DFT results

Within PBEsol ΔSCF on r2SCAN geometries, Mg on Al's site next to Ti on Al's site in wurtzite AlN (space group P63mc) (charge 0, atom: Mg with 4 N at 2.01 to 2.07 Å, part of the defect) (remark: such values missed their lab check, which had only other elements; the frozen core may make Mg's shifts 10 to 20% too large) is found to have a Mg 2p core-level binding energy shift relative to substitutional Mg on the Al site in charge state -1 of 0.63 eV.
Within HSE06 ΔSCF on r2SCAN geometries, Mg substituting for Ga next to Se substituting for As in zinc-blende GaAs (charge 0, atom: Mg with 3 As at 2.53 Å and 1 Se at 2.59 Å, part of the defect) (remark: such values missed their lab check, which had only other elements; one k-point can split like atoms by about 0.3 eV; the frozen core may make Mg's shifts 10 to 20% too large) is found to have a Mg 2p core-level binding energy shift relative to substitutional Mg on the Ga site in charge state -1 of 0.67 eV.
Mg substituting for Si next to Zr substituting for Si in alpha-quartz SiO$_{2}$ (charge -2, atom: Mg with 4 O at 1.87 to 1.92 Å, part of the defect) was studied in HSE06 ΔSCF on r2SCAN geometries (remark: such values missed their lab check, which had only other elements; the frozen core may make Mg's shifts 10 to 20% too large), where its Mg 2p core-level binding energy shift relative to substitutional Mg on the Si site in charge state -2 equals 0.14 eV.